Calculated properties

r²SCAN run on SrMgZn2Ga2 in P-3m1 finished: reflectivity at 450 nm = 63 %, reflectivity at 550 nm = 59 %, reflectivity at 633 nm = 58 %, reflectivity at 650 nm = 59 %
r²SCAN run on CaOsSi in P4/nmm finished: reflectivity at 450 nm = 34 %, reflectivity at 550 nm = 34 %, reflectivity at 633 nm = 42 %, reflectivity at 650 nm = 46 %
r²SCAN run on La2Rh4Ge3Sb in P-4m2 finished: reflectivity at 450 nm = 42 %, reflectivity at 550 nm = 45 %, reflectivity at 633 nm = 50 %, reflectivity at 650 nm = 52 %
r²SCAN run on CrFeIr in P-6m2, no. 187 finished: reflectivity at 450 nm = 62 %, reflectivity at 550 nm = 62 %, reflectivity at 633 nm = 60 %, reflectivity at 650 nm = 61 %
r²SCAN run on Ho₂In in P6₃/mmc, no. 194 finished: reflectivity at 450 nm = 43 %, reflectivity at 550 nm = 47 %, reflectivity at 633 nm = 51 %, reflectivity at 650 nm = 52 %
r²SCAN run on HfTiZnAl in P4mm finished: reflectivity at 450 nm = 51 %, reflectivity at 550 nm = 54 %, reflectivity at 633 nm = 53 %, reflectivity at 650 nm = 53 %
r²SCAN run on Nb₁₄TaW in Cmmm, no. 65 finished: reflectivity at 450 nm = 57 %, reflectivity at 550 nm = 54 %, reflectivity at 633 nm = 55 %, reflectivity at 650 nm = 55 %
r²SCAN run on BBaGaIr₂ in I4mm, no. 107 finished: reflectivity at 450 nm = 37 %, reflectivity at 550 nm = 39 %, reflectivity at 633 nm = 41 %, reflectivity at 650 nm = 41 %
r2SCAN+rVV10 run on BiSbSr in Cmcm, no. 63 finished: reflectivity at 450 nm = 45 %, reflectivity at 550 nm = 52 %, reflectivity at 633 nm = 60 %, reflectivity at 650 nm = 61 %
r²SCAN run on Au₂SrZn₉ in I4₁/amd, no. 141 finished: reflectivity at 450 nm = 66 %, reflectivity at 550 nm = 67 %, reflectivity at 633 nm = 67 %, reflectivity at 650 nm = 68 %
r²SCAN run on Ba₃Pd₇Sn₂ in R-3m, no. 166 finished: reflectivity at 450 nm = 48 %, reflectivity at 550 nm = 52 %, reflectivity at 633 nm = 51 %, reflectivity at 650 nm = 52 %
r²SCAN run on Y6GaAl5 in Cmmm finished: reflectivity at 450 nm = 60 %, reflectivity at 550 nm = 62 %, reflectivity at 633 nm = 62 %, reflectivity at 650 nm = 62 %
r²SCAN run on ScCu4Si2 in P42/mnm finished: reflectivity at 450 nm = 43 %, reflectivity at 550 nm = 50 %, reflectivity at 633 nm = 49 %, reflectivity at 650 nm = 50 %
r²SCAN run on Ca₄In₃ in R-3, no. 148 finished: reflectivity at 450 nm = 54 %, reflectivity at 550 nm = 59 %, reflectivity at 633 nm = 62 %, reflectivity at 650 nm = 62 %
r²SCAN run on Hf6NiIr5 in Immm finished: reflectivity at 450 nm = 39 %, reflectivity at 550 nm = 42 %, reflectivity at 633 nm = 47 %, reflectivity at 650 nm = 49 %
r2SCAN+rVV10 run on Ac₃GeSe₂ in Immm, no. 71 finished: reflectivity at 450 nm = 26 %, reflectivity at 550 nm = 25 %, reflectivity at 633 nm = 26 %, reflectivity at 650 nm = 26 %
r²SCAN run on IrMo₃Ti₄ in Pmmm, no. 47 finished: reflectivity at 450 nm = 53 %, reflectivity at 550 nm = 56 %, reflectivity at 633 nm = 58 %, reflectivity at 650 nm = 58 %
r²SCAN run on C₂GaHf₄Mg in P-6m2, no. 187 finished: reflectivity at 450 nm = 40 %, reflectivity at 550 nm = 41 %, reflectivity at 633 nm = 51 %, reflectivity at 650 nm = 53 %
r²SCAN run on AgAl₂V in P4/mmm, no. 123 finished: reflectivity at 450 nm = 48 %, reflectivity at 550 nm = 48 %, reflectivity at 633 nm = 54 %, reflectivity at 650 nm = 54 %
r²SCAN run on Cu₂InPd₆ in C2/m, no. 12 finished: reflectivity at 450 nm = 60 %, reflectivity at 550 nm = 64 %, reflectivity at 633 nm = 66 %, reflectivity at 650 nm = 67 %
r²SCAN run on Mn₂Ni₃P in R-3m, no. 166 finished: reflectivity at 450 nm = 52 %, reflectivity at 550 nm = 58 %, reflectivity at 633 nm = 55 %, reflectivity at 650 nm = 55 %
r²SCAN run on Al₆Re in Cmcm, no. 63 finished: reflectivity at 450 nm = 55 %, reflectivity at 550 nm = 54 %, reflectivity at 633 nm = 55 %, reflectivity at 650 nm = 55 %
r²SCAN run on Ca₂La₃Rh₂ in C2/m, no. 12 finished: reflectivity at 450 nm = 47 %, reflectivity at 550 nm = 49 %, reflectivity at 633 nm = 55 %, reflectivity at 650 nm = 56 %
r²SCAN run on Ba₂CuGePd₆ in C2/m, no. 12 finished: reflectivity at 450 nm = 54 %, reflectivity at 550 nm = 51 %, reflectivity at 633 nm = 52 %, reflectivity at 650 nm = 52 %